First-principles data

NaCdP (space group F-43m) by PBEsol+D3 (remark: doubtful: the gap is so narrow that the bands may be crossed or inverted) => calculated bandgap 0.04 eV
ordered Ga0.6Al0.4As0.2Sb0.8 (space group Imm2), +0.75% strain applied along the [010] axis by DFT (PBEsol) => calculated bandgap 0.24 eV